Computed values

Ba2CaOPb [P4/mmm, #123] was studied in DFT-LDA, where its DOS within ~0.4 eV of EF equals 0.262 states/eV per atom.
Within r2SCAN+D3(BJ), a neutral vacancy on the Se sublattice (V_Se) (site 1 of 3) in arsenic triselenide [C2/m, #12] (30-site supercell, μ_As at the As-rich limit) is found to have a formation energy E_f of 1.2 eV.
Hf2O8SnTi [Immm, #71] was studied in DFT (PBEsol), where its CBM effective mass equals 0.76 m_0.
the AlIn4P5 (1 0 0) surface [Imm2, #44] (6.2 Å thick film) was studied in DFT (PBE), where its γ_surf equals 0.7 J/m2.